First-principles data

With r²SCAN, we obtain for La$_{5}$V$_{2}$O$_{12}$ in C2/m, #12 (spins alternating (110) planes) a volume of 15.0 Å³/atom.